Calculations on S at the Cl position in thallium cadmium trichloride (space group No. 62) with r2SCAN+rVV10, against HSE06's band edges yield a position of the defect's donor level below E_CBM of 4.01 eV, a height of the impurity acceptor level above the valence-band edge of 1.13 eV and a depth of the defect's deepest level from the nearer band edge of 1.13 eV.
With r²SCAN, we obtain for Pt2Br3Cl (space group P21) a theoretical minimum direct band gap of 1.77 eV.